{"compound": "monoclinic Br1 C3 N1", "space_group": "P21/m, #11", "method": "r2SCAN+rVV10+SOC", "remark": "doubtful: it relaxed to a cell whose proportions differ from the given one's by over 8%", "volume [Å³ per atom]": 18.2}
{"compound": "orthorhombic Al3 Ga1 La2", "space_group": "Pmm2, #25", "method": "r2SCAN+D3(BJ)", "volume [Å³ per atom]": 24.8}
{"compound": "hexagonal As2 Ta1", "space_group": "P6422, #181", "method": "PET-MAD-S 1.6 (machine-learned potential)", "volume [Å³ per atom]": 16.7}
{"compound": "orthorhombic Al1 Bi1 In1 P1", "space_group": "Pmm2, #25", "method": "HSE", "volume [Å³ per atom]": 28.4}